Computed values

With HSE06, we obtain for tetragonal W<sub>2</sub>C (ditungsten carbide) [#140] (remark: without LO-TO splitting) a maximum zone-center phonon frequency (no LO-TO splitting) of 662 cm-1.
With optB88-vdW, we obtain for hexagonal zirconium monoxide [#189] a mean density of states in a window of roughly ±0.4 eV centred on E<sub>F</sub> of 0.097 states/eV per atom.